crystal & symmetry & method & enthalpy of formation [eV per atom] & measured \\
\hline
Ca$_{2}$TiO$_{4}$ & Pbam & DFT-HSE06 & -3.16 & - \\
rock-salt EuTe & Fm$\bar{3}$m & r2SCAN+rVV10 & -1.97 & formation enthalpy -389.9 kJ/mol, or -2.021 eV/atom (rock-salt, 298 K) \\
ZrP2O6F2 & P-3m1 & DFT-r2SCAN & -2.96 & - \\
Mo2S3 & P21/m & r2SCAN+rVV10 & -0.84 & formation enthalpy -407 kJ/mol \\